Computed values

| compound | symmetry | case | theory | remark | result |
|---|---|---|---|---|---|
| BO adsorbed on the Si-terminated CoSi₂(111) surface | - | - | rev-vdW-DF2 | - | sum of net atomic Bader charges over the adsorbate -0.29 e; work function change upon adsorption at one adsorbate per 1.12 nm² 0.73 eV; highest adsorbate normal-mode frequency (harmonic approximation) 1765 cm⁻¹ |
| ZB InP | - | B interstitial defect, +1 charge state, excluding phonon scattering by free carriers | PBEsol (partly with r2SCAN force constants) + T-matrix and Boltzmann transport | the same calculation in r2SCAN missed its lab check on dopants that give free carriers; the defect's scattering is probably a little low | defect concentration for a 10% reduction in lattice thermal conductivity at 300 K 6.8e+17 cm⁻³; defect concentration for a 50% reduction in lattice thermal conductivity at 300 K 2.5e+19 cm⁻³ |
| amorphous oxide with a metal composition of In:Ga:Zn = 2:1:1 | - | In atom (bonded to 5 O at 2.07 to 2.16 Å), defect-free, melt-quenched sample 6 | HSE06 on r2SCAN geometries | such values missed their lab check, which had only other elements; a learned potential made the glass | ¹¹⁵In NQCC (C_Q) 207 MHz |
| polar orthorhombic Hf₀.₅Zr₀.₅O₂ (space group 29) with cation-site Dy at 18.8% and compensating O vacancies on 4.69% of the O sublattice | - | zero pressure, one Hf₁₃Zr₁₃Dy₆O₆₁ SQS | r2SCAN+rVV10 | the polar phase is strongly distorted; a more distorted form of the stress-free polar phase is lower | mean atomic charge of Dy from Bader analysis 2.20 e; mean atomic charge of Hf from Bader analysis 2.72 e; mean atomic charge of Zr from Bader analysis 2.68 e; mean atomic charge of O from Bader analysis -1.37 e |
| a-In-Ga-Zn-O (In:Ga:Zn = 10:1:1) containing an O_i defect | - | site hosting a peroxo group at defect charge 0, one O having In and Ga neighbors at 2.12 and 2.15 Å respectively, its partner two In at 2.17 and 2.18 Å | HSE06 (relaxed in HSE06) | a learned potential made the glass; not checked against measurements, and a related check on crystals missed; one site in one model | ε(0/2-) − Ev 1.45 eV |
| an interstitial N2 molecule in amorphous InGaZnO4 (cooled at 3 K/ps) | - | at a site beside a void where it rests at charge 0 as an N2 molecule, with N bonded to no metal, and N bonded to no metal, Fermi level at the conduction band minimum, against N2 gas | HSE06 (relaxed in HSE06) | a learned potential made the glass; not checked against measurements; without dispersion; one site in one model | E_form, charge state 0 1.15 eV |
| bare TiN(100) | - | bis(tert-butylimido)bis(dimethylamido)molybdenum adsorbed on a full inhibitor layer of aniline (bound by aniline → C6H6N* + ½ H2; 4.5 per nm²), 1.78 nm² cell | optB88-vdW//r2SCAN+rVV10 | not checked against measurements; its electronic state is in doubt | molecular ΔE_ads (negative for binding) -0.94 eV |
| bulk InP (F-43m) in which 1.56% of the indium sites are occupied by beryllium (impurity density 3.1×10²⁰ cm⁻³) | - | non-SOC calculation, ordered array of charge-neutral dopants, undoped r2SCAN+rVV10 cell parameters | LAK on r2SCAN geometries | not checked against measurements | hole–dopant scattering potential (rms matrix element × cell volume) for states 0.46 Å⁻¹ apart and 0.16 eV from the band edge 19 eV Å³ |
| an isolated pair of neutral Zr and Pb atoms | - | lowest electronic state found, head-on collision, by centre-of-mass energy | scalar-relativistic CCSD(T) | not checked against measurements | distance of closest approach r0 at E = 300 eV 0.993 Å; distance of closest approach r0 at E = 1000 eV 0.741 Å; distance of closest approach r0 at E = 3000 eV 0.538 Å |
| Si(111) with one F on each top Si atom | - | etch step (*Si)3SiF + FNO(g) → (*Si)2SiF2 + *Si(NO) (FNO breaking the Si-Si back bond), lateral cell area of 1.15 nm² | RPBE//r2SCAN+rVV10 | not checked against measurements | adsorption energy before reaction (negative if bound) 0.32 eV |
| amorphous oxide with a metal composition of In:Ga:Zn = 2:3:1 | - | O atom (bonded to 2 In and 1 Zn; 3.57 Å from the defect) at an O vacancy holding one H (charge +1; as H on metal; the missing O was bonded to 2 In and 1 Ga; nearest metals Ga at 1.7 Å, In at 2.1 Å, In at 3.3 Å, In at 3.5 Å and Ga at 3.6 Å) | DFT (r2SCAN) | not checked against measurements; a learned potential made the glass; without the cell's charged background, about 0.2 eV higher per unit of positive charge; with the core hole its sign may differ | initial-state O 1s core-level binding energy shift relative to the O average in the defect-free film -0.24 eV; O 1s BE shift (initial state only, same atom, defective minus pristine) 0.04 eV |
| β-Si3N4 | P63/m | Si on N's site next to a vacancy of N, on the N site with 3 Si neighbours at a mean 1.74 Å and the N site with 3 Si neighbours at a mean 1.74 Å, net spin 0 μB at charge -2 and 1 μB at charge -3 | HSE06 + one-dimensional multiphonon theory | the repulsion is overstated; such values missed their lab check badly, and real capture can be far faster | direct multiphonon electron capture cross-section at 300 K, charge state -2 3.3e-20 cm²; direct multiphonon electron capture cross-section at 150 K, charge state -2 9.2e-22 cm²; direct multiphonon electron capture cross-section at 450 K, charge state -2 1.8e-19 cm²; direct multiphonon rate coefficient for electron capture at T = 300 K into the defect with initial charge q = -2 4.6e-13 cm³/s; thermal activation energy of σn near 300 K, electron capture at q = -2 0.12 eV |
| CaBe2Ge2-type LaIr₂Si₂ | - | after r2SCAN structural relaxation | r2SCAN + SOC | - | ⟨vF⟩ 4.74 ×10⁵ m/s |
| one Ga adatom on unsupported graphene with a divacancy whose 4 edge carbons are replaced in alternation by N and O | - | at the first-order saddle point of the penetration path | r2SCAN+rVV10 | - | ΔE_def(sheet) 1.21 eV |
| gas-phase dissociative ionization e⁻ + GeMeCl2 → GeMeCl + Cl⁺ + 2 e⁻ | - | - | CCSD(T)//ωB97X-D3(BJ) | not checked against measurements | thermodynamic threshold (T = 0 K) 15.46 eV |
| methylated amorphous SiO₂ with 2.8 × 10¹⁴ Si-CH₃/cm² and 1.4 × 10¹⁴ OH/cm² (SiOCH model) | - | SiH3(NSi2H6) adsorbed, 1.45 nm² slab cell, gas phase at 10 Pa | transition-state theory on ωB97M-V//r2SCAN+rVV10 | not checked against measurements; one patch of a glass that a learned potential made; the slab may have a lower form | log10 of the equilibrium fractional coverage by the intact molecule at 250 °C, ignoring reactions -7.4 |